First-principles data

Within r²SCAN, SrMgP3O2N5 (P2_1/c, no. 14) is found to have a theoretical density of 3.61 g/cc, an energy relative to competing phases of -32 meV atom⁻¹ and a cohesive energy Ec of 5.17 eV/atom.
Within r²SCAN, SrLaPtAs2 (C2/m, no. 12) is found to have a theoretical density of 7.53 g/cc, an energy relative to competing phases of 86 meV atom⁻¹, a cohesive energy Ec of 4.78 eV/atom and an electronic DOS g(EF) of 0.12 per eV per atom.
AgIn7Si4F24 (P-43m) was studied in PBE0, where its theoretical density equals 3.97 g/cc and its energy relative to competing phases equals 42 meV atom⁻¹.
Within r2SCAN+rVV10, Ba3TiO5 (I4/mcm, no. 140) is found to have a theoretical density of 5.74 g/cc, an energy relative to competing phases of -8 meV atom⁻¹ and a cohesive energy Ec of 6.11 eV/atom.
SrAu2SiSe4 (I222, no. 23) was studied in r2SCAN+rVV10, where its theoretical density equals 6.60 g/cc, its energy relative to competing phases equals 45 meV atom⁻¹ and its cohesive energy Ec equals 3.91 eV/atom.
Within r²SCAN, MgCoSi2 (Cmcm, no. 63) is found to have a theoretical density of 4.26 g/cc, an energy relative to competing phases of 55 meV atom⁻¹, a cohesive energy Ec of 4.23 eV/atom and an electronic DOS g(EF) of 0.33 per eV per atom.
Within r²SCAN, Zr3GeO (Cmcm, no. 63) is found to have a theoretical density of 7.17 g/cc, an energy relative to competing phases of 27 meV atom⁻¹, a cohesive energy Ec of 6.38 eV/atom and an electronic DOS g(EF) of 0.35 per eV per atom.
Within r²SCAN, Hf2TcCo (Fm-3m, no. 225) is found to have a theoretical density of 12.93 g/cc, an energy relative to competing phases of -13 meV atom⁻¹, a cohesive energy Ec of 6.42 eV/atom and an electronic DOS g(EF) of 0.33 per eV per atom.
Within r²SCAN, Ti3Si (P4_2/n, no. 86) (spin polarization neglected) is found to have a theoretical density of 4.39 g/cc, a cohesive energy Ec of 5.20 eV/atom and an electronic DOS g(EF) of 0.983 per eV per atom.
Within r2SCAN+rVV10, Ag2HgGeSe4 (Pmn2_1, no. 31) is found to have a theoretical density of 6.42 g/cc, an energy relative to competing phases of 15 meV atom⁻¹ and a cohesive energy Ec of 2.97 eV/atom.
BaZnGa (Imm2, no. 44) was studied in r2SCAN+rVV10, where its theoretical density equals 5.92 g/cc, its energy relative to competing phases equals 37 meV atom⁻¹, its cohesive energy Ec equals 2.69 eV/atom and its electronic DOS g(EF) equals 0.47 per eV per atom.
ThTe (Pm-3m) was studied in r2SCAN+rVV10, where its theoretical density equals 10.50 g/cc, its energy relative to competing phases equals -93 meV atom⁻¹, its cohesive energy Ec equals 5.71 eV/atom and its electronic DOS g(EF) equals 0.42 per eV per atom. Measurements on it find a density of 10.61 g/cm³ (CsCl type, X-ray density).
Within r²SCAN, NbNiB (Cmcm, no. 63) is found to have a theoretical density of 8.10 g/cc, an energy relative to competing phases of 22 meV atom⁻¹ and an electronic DOS g(EF) of 0.41 per eV per atom.
Within r²SCAN, Sc4Ir7Ge6 (Im-3m, no. 229) is found to have a theoretical density of 12.05 g/cc, an energy relative to competing phases of -109 meV atom⁻¹, a cohesive energy Ec of 6.18 eV/atom and an electronic DOS g(EF) of 0.38 per eV per atom.
Bi2MgO5 (Pbca) was studied in r²SCAN, where its theoretical density equals 7.77 g/cc, its energy relative to competing phases equals 34 meV atom⁻¹ and its cohesive energy Ec equals 4.10 eV/atom.
CaNi3 (R-3m, no. 166) was studied in LDA, where its theoretical density equals 6.75 g/cc, its energy relative to competing phases equals -3 meV atom⁻¹ and its electronic DOS g(EF) equals 0.91 per eV per atom.
Within r²SCAN, DyCuGe (P63mc) is found to have a theoretical density of 8.84 g/cc, an energy relative to competing phases of -59 meV atom⁻¹ and an electronic DOS g(EF) of 0.15 per eV per atom.
Sr3Sn (Pm-3m, no. 221) was studied in r²SCAN, where its theoretical density equals 4.15 g/cc, its cohesive energy Ec equals 2.61 eV/atom and its electronic DOS g(EF) equals 0.204 per eV per atom.
Hg4BeSe5 (I-4, no. 82) was studied in r2SCAN+rVV10, where its theoretical density equals 7.70 g/cc, its energy relative to competing phases equals 35 meV atom⁻¹ and its cohesive energy Ec equals 2.38 eV/atom.
Within r²SCAN, Gd2Sn2O7 (Fd-3m, no. 227) is found to have a theoretical density of 7.66 g/cc, an energy relative to competing phases of -91 meV atom⁻¹ and a cohesive energy Ec of 5.91 eV/atom.
Pt5Te4 (P2_1/c, no. 14) was studied in LDA, where its theoretical density equals 13.11 g/cc, its energy relative to competing phases equals 20 meV atom⁻¹ and its electronic DOS g(EF) equals 0.36 per eV per atom.
α-Al2O3 (R-3c, no. 167) was studied in r²SCAN, where its theoretical density equals 3.99 g/cc and its cohesive energy Ec equals 6.45 eV/atom. As measured, Al2O3 (R-3c) has a density of 3.98 g/cm³ (corundum) and a cohesive energy of 6.342 eV per atom (hexagonal, 0 K).
SrZn2N2 (P-3m1, no. 164) was studied in r²SCAN, where its theoretical density equals 6.10 g/cc, its energy relative to competing phases equals -5 meV atom⁻¹ and its cohesive energy Ec equals 3.29 eV/atom.
Within r²SCAN, K3Tb(PO4)2 (P2_1/m, no. 11) is found to have a theoretical density of 3.98 g/cc and an energy relative to competing phases of -44 meV atom⁻¹.
GeSiTe3 (P1, no. 1) was studied in r2SCAN+rVV10, where its theoretical density equals 4.65 g/cc, its energy relative to competing phases equals 8 meV atom⁻¹ and its cohesive energy Ec equals 3.35 eV/atom.
Within r²SCAN, Co16Ru47Hg (Cm, no. 8) is found to have a theoretical density of 11.88 g/cc, an energy relative to competing phases of 157 meV atom⁻¹, a cohesive energy Ec of 5.66 eV/atom and an electronic DOS g(EF) of 0.95 per eV per atom.
Rb2PdS8 (I4_1/acd, no. 142) was studied in r2SCAN+rVV10, where its theoretical density equals 3.03 g/cc and its cohesive energy Ec equals 3.31 eV/atom.
Within r2SCAN+U+rVV10, VMo7Br16Cl8 (Cm, no. 8) is found to have a theoretical density of 4.17 g/cc and an energy relative to competing phases of 46 meV atom⁻¹.
ZrPdSi (Pnma, no. 62) was studied in PBEsol, where its theoretical density equals 7.78 g/cc, its energy relative to competing phases equals -114 meV atom⁻¹ and its electronic DOS g(EF) equals 0.09 per eV per atom.
Within r²SCAN, ordered Mg0.5Hg0.25Zn0.25S (I-42m, no. 121) is found to have a theoretical density of 4.08 g/cc, an energy relative to competing phases of 28 meV atom⁻¹ and a cohesive energy Ec of 3.25 eV/atom.
Bi2SeS2 (Pnma, no. 62) was studied in rev-vdW-DF2, where its theoretical density equals 7.14 g/cc and its energy relative to competing phases equals 9 meV atom⁻¹.
BaGe4O9 (P321, no. 150) was studied in r²SCAN, where its theoretical density equals 5.10 g/cc, its energy relative to competing phases equals -35 meV atom⁻¹ and its cohesive energy Ec equals 5.18 eV/atom. As measured, BaGe4O9 (hexagonal) has a density of 5.09 g/cm³.